DFT results

We ran HISS on a (010) slab of ordered Mg0.5Cd0.5S0.5Se0.5 (Cm, monoclinic) (d_slab = 8.3 Å) and found that its calculated minimum direct energy gap is 3.641 eV.